Calculated properties

Task: estimate the PET-OMat-S (machine-learned potential) result for Au2AgNiIn2 (No. 5).
Answer: lowest ω_opt(Γ) (< 0 if imaginary) 27.18 1/cm